Simulation summary

DFT-r2SCAN run on Zn2Al2O5 (I212121, no. 24) finished: volumetric mass density = 5.14 g/cm³, energy relative to the most stable decomposition products = 81 meV/atom, E_coh = 5.24 eV/atom